Ti3MoSi4 (space group Pmmm, orthorhombic), -2.25% biaxial strain in the (010) plane, other dimensions held by DFT (r2SCAN) => electronic DOS in a window of about ±0.2 eV centered on the Fermi energy 0.525 states/eV per atom, strain energy 20.87 meV/atom, mean in-plane stress σ_∥ (positive = tensile) -10.94 GPa
strontium aluminum tantalate (space group P4/mmm, tetragonal), on the lattice of Sr2ScTaO6 by PW91 => calculated bandgap 1.22 eV
RuCoSi4 (space group R-3m, rhombohedral) by DFT (PBEsol) => length of lattice vector a 3.741 Å, cell length c 20.21 Å, density ρ 5.537 g/cm3, avg. NN distance r_NN 2.302 Å
ordered Sc0.5Ga0.5N (space group Fd-3m, cubic) by DFT (PBE) (remark: doubtful: it includes the strain energy of another functional's geometry) => formation energy from the elements -0.96 eV per atom
GeZnTe2 (space group I4/mcm, tetragonal) by DFT (PBEsol) => density ρ 6.578 g/cm3, avg. NN distance r_NN 2.843 Å, length of lattice vector a 7.667 Å, cell length c 6.754 Å, average nearest-neighbor distance at the 4-coordinate Ge site 2.708 Å
MnFeGe2 (space group P21, monoclinic), +1.6% uniaxial strain along [100] by DFT (PBE) => magnetic moment 0.79 μ_B/atom
GaAl2N3 (space group Cmc21), -2.4% biaxial strain in the (001) plane by DFT (PBEsol) => strain energy 18.17 meV/atom, mean in-plane stress σ_∥ (positive = tensile) -11.69 GPa
ordered W0.75Mo0.25O3 (space group Pmm2, orthorhombic), +1.5% biaxial strain in the (001) plane by DFT (PBE) => largest W–ligand distance in the first coordination shell 1.935 Å, strain along the (001) plane normal -1.428 %
PZO (space group P4mm, tetragonal), -2% biaxial strain in the (001) plane by DFT (PBEsol) => hole conductivity effective mass (directional harmonic mean) 0.523 m_e, mean in-plane stress σ_∥ (positive = tensile) -3.845 GPa
FeNiB (space group Fmmm), -1.5% uniaxial strain along [001] by DFT (PBEsol) => length of lattice vector a 4.166 Å, b 6.984 Å, cell length c 7.031 Å, density ρ 8.141 g/cm3, avg. NN distance r_NN 2.107 Å, distance from iron to the closest atom in its first coordination shell 2.124 Å
Na2ReCl6 (space group Fm-3m, cubic) by DFT (PBEsol) (remark: doubtful) => conduction-band effective mass 1.19 m_e
RbCaInP2 (space group P-4m2, tetragonal), -1.2% biaxial strain in the (001) plane by MACE-MPA-0 (machine-learned potential) => average volume per atom 33.8 Å³ per atom